[DFT-r2SCAN] MgCd3Te4 [P-43m]: high-frequency dielectric constant ε∞ (r2SCAN) = 6.69
[DFT-r2SCAN] Al2Y2SrGe2Te3(0001) [R3m]: γ_surf = 0.04 J/m²
[learned potential, on a structure that it relaxed and DFT didn't] intermetallic IrPtSn2(10-10) [P-3m1]: CO adsorption energy from a machine learning potential (structure relaxed with that potential, not DFT) = -1.26 eV
[HSE06 without dispersion (on r2SCAN+D4's structures)] 3R-MoS2 [R3m], scheme: MBD-FI, parts: layers: exfoliation energy E_exf at the HSE06 level with no vdW term = -3.0 meV Å⁻²
[r2SCAN+rVV10] Cs2AgYF6 (cesium silver yttrium fluoride) [Fm-3m]: electron DOS mass = 0.52 m₀, m*_DOS,h = 21.24 m₀, closest approach in energy of the next band to the lowest conduction band in the vicinity of the CBM = 2.11 eV, lightest principal electron mass = 0.53 m₀, electron effective mass in the heaviest direction = 0.53 m₀, energy of the lowest opposite-spin conduction state above the conduction band minimum = 0.00 eV
[GW (G0W0 from r2SCAN)] Al2Be11Si11P24 [P1], start: r²SCAN: calculated band gap = 1.10 eV
[DFT-r2SCAN] Hf2TaSi2 (hafnium tantalum silicide) [P4/mbm], (221) facet: workfunction = 4.06 eV
[r2SCAN+rVV10] HgBeO2 [P21]: G-modulus = 32 GPa, Young's modulus (Y) = 85 GPa
[DFT-r2SCAN] ScNb5C6 (scandium niobium carbide) [C2/m]: bulk modulus = 289 GPa
[DFT-r2SCAN] Cr2Be3Si (chromium beryllium silicide) [P4_332]: largest local moment = 2.08 Bohr magnetons, saturation magnetic polarisation Js = 0.00 T, unsigned degree of spin polarisation at EF = 0.00 %, FM stabilisation energy against the most favourable competing order = -157 meV per magnetic atom
[r2SCAN+rVV10] Ruddlesden–Popper SnCs2I2Cl2(112) [I4/mmm]: γ_surf = 0.19 J/m²
[a search for surface states (r2SCAN)] h-BN-type magnesium monoxide: calculated total extent of surface states into the band gap = 0.17 eV, calculated extent of occupied surface states into the band gap = 0.00 eV, calculated extent of unoccupied surface states into the band gap = 0.17 eV
[DFT-r2SCAN] Lu2GaSi2 (lutetium gallium silicide) [P4/mbm]: atomic volume = 18.9 A^3/atom
[r2SCAN+U] NaLa7Ni8O16(O2)8 [P-1] (remark: the magnetic order is undecided): net spin moment = 0.00 μB/atom
[DFT-r2SCAN] Ba3NTe [P6_3/mmc]: G-modulus = 10 GPa, Young's modulus (Y) = 27 GPa
[DFT-r2SCAN] γ2-Mn5Al8 [R3m]: atomic volume = 14.5 A^3/atom